Calculated properties

At the HSE06 level, a Si dangling bond (backed by two Ge and one Si) near the interface of HfO2/SiO2 on Si0.75Ge0.25(001) strained to Si (0.6 Å into the Si0.75Ge0.25 from interface 4, the lower (001) face of Si0.75Ge0.25 against SiO2, total charge +1, reaction: Si-H + H on an anion → bare Si + H2) (remark: one path at one site in one model; an end point may not be fully relaxed; this method missed its lab check) shows a forward barrier height of 0.47 eV.
According to LC-ωPBE, a Si dangling bond (three O back bonds) near the SiO2/Si(001) interface (model 2) (2.6 Å into the amorphous SiO2 from interface 1, total charge 0, reaction: Si• + H2O → Si-OH + H) (remark: one path at one site in one model; not checked against measurements) has a forward barrier height of 1.01 eV, a reverse activation energy of 1.47 eV and an energy of the final state relative to the initial state of -0.45 eV.
According to r2SCAN, a first-layer C_Si antisite with one dangling bond and three C nearest neighbors close to the SiO2 interface on the polar surfaces of 4H-SiC (model 4) (0.9 Å into the 4H-SiC from interface 1, the Si face, (0001), of 4H-SiC against SiO2, total charge 0, reaction: C-H → bare C + H on a nearby anion) (remark: one path at one site in one model; the same calculation in HSE06 missed its lab check) has a forward barrier height of 4.04 eV.
According to r2SCAN, a Si dangling bond (backed by three Si, a model of the Pb1 centre) near the interface of Si4O5N2 on Si(001) (1.0 Å into the Si from interface 2, total charge 0, reaction: Si-H → bare Si + H on a nearby anion) (remark: one path at one site in one model; the same calculation in HSE06 missed its lab check) has a forward barrier height of 1.91 eV.
According to HISS, nitrogen vacancy (V_N) in the vicinity of the Si2N2O/Si(001) interface (0.2 Å into the Si from interface 1, total charge +1, reaction: the N vacancy + H2 → 2 H on its cations) (remark: one path at one site in one model; not checked against measurements) has a forward barrier height of 1.18 eV, a reverse activation energy of 2.81 eV and an energy of the final state relative to the initial state of -1.63 eV.
At the HSE06 level, V_O near the a-HfO2/a-InGaZn4O7 interface (5.4 Å into the amorphous HfO2 from interface 1, total charge +2, reaction: H in the O vacancy + H on a nearby anion → the vacancy + H2) (remark: one path at one site in one model; not checked against measurements) shows a forward barrier height of 1.26 eV, a reverse activation energy of 0.33 eV and an energy of the final state relative to the initial state of 0.92 eV.
At the HSE06 level, an O vacancy near the interfaces of HfO2 over SiO2 on Si(001) (0.1 Å into the amorphous SiO2 from interface 3, the second interface of SiO2 with HfO2, total charge +1, reaction: H in the O vacancy → the vacancy + H on a nearby anion) (remark: one path at one site in one model; not checked against measurements) shows a forward barrier height of 2.10 eV, a reverse activation energy of 0.20 eV and an energy of the final state relative to the initial state of 1.90 eV.
According to HISS, an S vacancy near the interface of amorphous SiO2 on monolayer MoS2 (1.5 Å into the monolayer MoS2 from interface 1, total charge +1, reaction: H in the S vacancy → the vacancy + H on a nearby anion) (remark: one path at one site in one model; may include a change elsewhere in the stack; not checked against measurements) has a forward barrier height of 1.75 eV, a reverse activation energy of 1.40 eV and an energy of the final state relative to the initial state of 0.35 eV.
According to HSE06, an O vacancy near the SiO2/Al0.25Ga0.75N interface, polar faces of Al0.25Ga0.75N (1.0 Å into the amorphous SiO2 from interface 1, the metal face, (0001), of Al0.25Ga0.75N against SiO2, total charge +1, reaction: H in the O vacancy → the vacancy + H on a nearby anion) (remark: one path at one site in one model; not checked against measurements) has a forward barrier height of 1.89 eV, a reverse activation energy of 0.16 eV and an energy of the final state relative to the initial state of 1.73 eV.
At the HISS level, Si_3≡Si• near SiO2 on Si0.75Ge0.25(001) strained to the Si lattice (0.8 Å into the Si0.75Ge0.25 from interface 2, total charge 0, reaction: Si-H → bare Si + H on a nearby anion) (remark: one path at one site in one model; the same calculation in HSE06 missed its lab check) shows a forward barrier height of 3.06 eV, a reverse activation energy of 0.14 eV and an energy of the final state relative to the initial state of 2.92 eV.
According to HISS, O vacancy near the amorphous SiO2/amorphous InGaZnO4 interface (model 2) (1.8 Å into the amorphous SiO2 from interface 1, total charge +1, reaction: among the atoms of Si-H-Si, a step that breaks In-O, In-O, Zn-O, O-Si and Si-H and forms In-O, In-O, Si-Si and O-H) (remark: one path at one site in one model; a more direct path may be much lower; more than one step, with one saddle converged; not checked against measurements) has a forward barrier height of 3.86 eV.
At the HISS level, an O vacancy near the interface of amorphous Al2O3 on amorphous InGaZnO4 (0.2 Å into the amorphous InGaZnO4 from interface 1, total charge +1, reaction: H in the O vacancy → the vacancy + H on a nearby anion) (remark: one path at one site in one model; not checked against measurements) shows a forward barrier height of 2.02 eV.
At the r2SCAN level, a regular Hf-O bond near the interface of amorphous HfO2 on amorphous InGaZnO4 (1.5 Å into the amorphous HfO2 from interface 2, total charge 0, reaction: Hf-O + H2 → Hf-H + H-O) (remark: one path at one site in one model; more than one step, with one saddle converged; not checked against measurements) shows a forward barrier height of 0.81 eV and a reverse activation energy of 0.42 eV.
According to HISS, V_O near the a-Al2O3/β-Ga2O3(-201) interface (1.1 Å into the β-Ga2O3 from interface 1, total charge +2, reaction: H in the O vacancy + H on a nearby anion → the vacancy + H2) (remark: one path at one site in one model; the reactants have a lower arrangement; not checked against measurements) has a forward barrier height of 0.53 eV and an energy of the final state relative to the initial state of 0.25 eV.
According to LC-ωPBE, a germanium dangling bond back-bonded to three germanium atoms near the interface of GeO2 with Ge(001) (1.5 Å into the Ge from interface 2, total charge 0, reaction: Ge• + H2 → Ge-H + H) (remark: one path at one site in one model; the released atom ends up bonded, not free; more than one step, with one saddle converged; not checked against measurements) has a forward barrier height of 1.55 eV.
At the HSE06 level, an N dangling bond (backed by three Ga) near the interface of Si3N4 on the polar faces of GaN (0.8 Å into the GaN from interface 2, the N face, (000-1), of GaN against Si3N4, total charge +1, reaction: N-H + H on an anion → bare N + H2) (remark: one path at one site in one model; more than one step, with one saddle converged; a lower spin state wasn't relaxed; not checked against measurements) shows a forward barrier height of 5.99 eV.